DFT results

PET-OMAD-S (machine-learned potential) run on Cd2ZnSe3 in P3m1, -0.75% biaxial strain in the (11-20) plane finished: volume per atom = 26 Å3/atom